formula & space group & observed & functional & calculated band gap in mBJ [eV] \\
\hline
Lu$_2$HgTe$_4$ & Fd$\bar{3}$m, cubic & - & mBJ & 0.00 \\
c-BN & - & band gap 6.4 eV (cubic) & mBJ & 5.86 \\